cubic CoNi3Se4 in P-43m, #215, -1.5% biaxial strain in (110), no Poisson relaxation by PBEsol+DMFT => largest local d moment surviving at long times in the paramagnet 0.499 μ_B, largest instantaneous d-shell magnetic moment 1.570 μ_B, quasiparticle mass renormalization 1.481
VPtSe3Te in Cm by PBEsol+DMFT => largest local d moment surviving at long times in the paramagnet 1.219 μ_B, largest instantaneous d-shell magnetic moment 2.034 μ_B
rhombohedral TaMoNiAl9 in R3, #146, at 20 GPa by PBEsol+DMFT => largest local d moment surviving at long times in the paramagnet 0.070 μ_B, largest instantaneous d-shell magnetic moment 1.686 μ_B, quasiparticle mass renormalization 1.061
trigonal Rb2LiCrI6 in P-3m1, #164 by PBEsol+DMFT => largest local d moment surviving at long times in the paramagnet 3.373 μ_B, largest instantaneous d-shell magnetic moment 3.554 μ_B